First-principles data

r2SCAN+rVV10//rev-vdW-DF2 run on ring opening of adsorbed cyclo[C(C)CCHCHCHCH] to CCHCHCHCHCC* on Mo(110) (remark: not checked against measurements) finished: reaction energy at infinite separation of the adsorbed species = -0.86 eV
PBEsol ΔSCF on r2SCAN+rVV10 geometries run on bare, unpassivated (110) RuAl, C atom (in C4H4S; bonded to H and C, and to Al and 2 Ru of the surface) of reacted thiophene (rearranged), adsorption density 1.00 nm⁻² (remark: not checked against measurements; other products may be lower) finished: core-level C 1s binding-energy shift (relative to C bonded to H, C and S in gaseous thiophene, after adding the adsorbate-free surface's work function) = -2.17 eV
transition-state theory on optB88-vdW//r2SCAN+rVV10 run on methylated amorphous SiO2 with 2.8 Si-CH3/nm² and 1.4 OH/nm² (model of SiOCH), dicarbonyl(cyclopentadienyl)cobalt adsorbed on a full inhibitor layer of bis(dimethylamino)dimethylsilane (bound by SiMe2(NMe2)2 + H* → SiC4H12N* + C2H7N; 0.7 per nm²), surface cell area 1.45 nm², p = 10 Pa (remark: not checked against measurements; one patch of a glass that a learned potential made; the slab may have a lower form; with estimated vibrations) finished: log₁₀ of the equilibrium fractional surface coverage of the undissociated molecule at 250 °C, reactions excluded = -6.9
HSE06 run on amorphous indium gallium zinc oxide (In:Ga:Zn = 2:1:1 in atomic ratio) with interstitial oxygen, at a site where it rests at charge 0 as a peroxide ion, with O bonded to In at 2.25 Å, In at 2.30 Å, In at 2.63 Å, and O bonded to In at 2.18 Å, In at 2.29 Å, In at 2.30 Å (remark: a learned potential made the glass; not checked against measurements, and a related check on crystals missed; one site in one model; includes a lasting rearrangement of the glass) finished: (2-/0) level relative to the valence band maximum = 1.22 eV
rev-vdW-DF2//r2SCAN+rVV10 run on Si(111) with every top Si atom bearing a single H, etch step (*Si)3SiH + Cl2(g) → (*Si)3SiCl + HCl(g) (Cl2 replacing H), in-plane supercell area: 1.15 nm2 (remark: r2SCAN+rVV10 missed its lab check on barriers; a lower path may exist) finished: activation barrier relative to the adsorbed state = 0.35 eV, relative energy of the transition state, with the separated reactants as zero = 0.10 eV, reverse activation barrier relative to the adsorbed products = 2.81 eV, overall barrier including desorption (largest rise from any state to a later one) = 0.35 eV
r2SCAN on PBEsol geometries run on Al2Y (space group Fd-3m), antisite disorder, long-range order parameter 0.76, where 1 is ordered and 0 random finished: density of states at the Fermi level = 0.51 states/(eV atom), energy per atom relative to the perfect crystal = 0.184 eV per atom
optB88-vdW//rev-vdW-DF2 run on CH3CH(C)CH3 adsorbed on Al/Ni-terminated NiAl(110) (remark: the same calculation in rev-vdW-DF2 missed its lab check) finished: formation energy referenced to gas-phase CH4 and H2 = 3.11 eV
r²SCAN run on zinc-blende Si0.5Ge0.5, Ge self-interstitial (Ge_i), atomically ordered alloy, global-minimum geometry for each charge state q (remark: the same atoms are lower as another defect; not checked against measurements) finished: lowest principal value of the force dipole tensor at defect charge q = 0 (positive when it dilates the crystal) = 5.3 eV, intermediate eigenvalue of the elastic dipole tensor in charge state 0 (positive for lattice expansion) = 7.4 eV, largest principal value of the elastic dipole tensor in charge state 0 (positive for lattice expansion) = 15.7 eV